r²SCAN predicts that a Ga atom (bonded to 4 O; 3.00 Å from the defect) at an O vacancy holding two H (charge 0; as two H on metals; the missing O was bonded to 2 In and 2 Zn; nearest metals In at 2.0 Å, Zn at 2.2 Å, In at 2.3 Å, Zn at 2.5 Å and Zn at 3.5 Å) in low-density a-InGaZnO4 model with ρ = 5.53 g·cm⁻³ (remark: such values missed their lab check; a learned potential made the glass) has a quadrupole coupling C_Q of ⁷¹Ga of 15.0 MHz and a field-gradient asymmetry η of 0.85.